Q: What does r2SCAN+U+rVV10 give for monoclinic Tl2MnBr4 (space group P2_1/m, monoclinic)?
A: The largest spin moment within a sphere is 4.38 μB.

Task: estimate the r²SCAN result for orthorhombic Ca2FeRh2 (space group Immm, orthorhombic).
Answer: largest spin moment within a sphere 3.10 μB